{"formula": "zinc-blende AlAs", "sg": "F-43m", "xc": "HSE06 hybrid DFT", "on-site force constant of Al (in any direction) [eV/Å²]": 10.2}
{"formula": "zinc-blende GaAs", "sg": "F-43m", "case": "interstitial Al, charge +3", "xc": "r2SCAN meta-GGA", "on-site force constant of Al (in any direction) [eV/Å²]": 7.7}